Simulation summary

crystal, case, theory, remark, "energy cost of removal at the easiest site found, with any ligands abstracted from the surface [eV]"
"S-covered W(110) at a coverage of 1.2 S atoms/nm², starting from the clean surface", "removal of one surface atom as W(g), surface area of 0.85 nm² per cell", rev-vdW-DF2//r²SCAN+rVV10, not checked against measurements; an upper bound, 10.15
"HCl-dosed hydroxylated m-ZrO2(001), 7.5 bridging OH/nm² before dosing and 7.5 HCl/nm² adsorbed", "removal of one surface atom as ZrCl4(g), surface area of 1.07 nm² per cell", rev-vdW-DF2//r²SCAN+rVV10, "not checked against measurements; a rebuilt layer, which a real surface needn't reach; an upper bound", 2.60
Si(111)-(2×2) with adatoms and rest atoms and 3.9 HBr nm⁻² adsorbed on the initially clean surface, "removal of one surface atom as SiHBr(g), surface area of 1.53 nm² per cell", RPBE//r²SCAN+rVV10, "not checked against measurements; a rebuilt layer, which a real surface needn't reach; an upper bound", 3.39
Ge(110) with one H on every top Ge atom after H→Cl exchange of 2.2 per nm², "removal of one surface atom as GeCl2(g), surface area of 1.36 nm² per cell", rev-vdW-DF2//r²SCAN+rVV10, not checked against measurements; an upper bound, 3.10